First-principles data

Ti2TaMo (space group F-43m) | DFT (r2SCAN) | universal anisotropy index: 0.28
Pd2Pt3Cu (space group P-3m1) | DFT (r2SCAN) | universal anisotropy index: 0.89
Ti3Mn2Cu (space group P4/mmm) | DFT (r2SCAN) | universal anisotropy index: 0.71
Ba2TaNbO6 (space group Fm-3m) | DFT (r2SCAN) | universal anisotropy index: 0.06
Ti2NbCo (space group P4/mmm) | DFT (r2SCAN) | universal anisotropy index: 2.7
La2MgNi4Ga3 (space group P-4m2) | DFT (r2SCAN) | universal anisotropy index: 1.3
Y6WBi2 (space group P-62m) | r2SCAN+rVV10 | universal anisotropy index: 0.22
Ba8Pd2PtAu (space group P2/m) | DFT (r2SCAN) | universal anisotropy index: 0.55